With rev-vdW-DF2, we obtain for SiH3SiH2 on Ru(0001) (remark: an adsorbate has partly split; some starts fell apart, so it may be short-lived) a net Bader charge on the adsorbate of 0.48 e, a work function change on adsorption (one adsorbate per 1.02 nm²) of -0.47 eV and a highest harmonic wavenumber of the adsorbate of 2141 cm-1.
With rev-vdW-DF2, we obtain for C2H5 adsorbed on Mo(321) a net Bader charge on the adsorbate of -0.43 e, a work function change on adsorption (one adsorbate per 1.11 nm²) of -0.42 eV and a highest harmonic wavenumber of the adsorbate of 3036 cm-1.